{"compound": "Al(C₂H₅)Cl₂* → Al(C₂H₅)Cl* + Cl* on the Al-terminated NiAl(100) surface", "method": "optB88-vdW//rev-vdW-DF2", "remark": "the same calculation in rev-vdW-DF2 missed its lab check", "activation barrier from the adsorbed reactant [eV]": 0.23, "energy of the transition state relative to the gas-phase reactant [eV]": -2.47}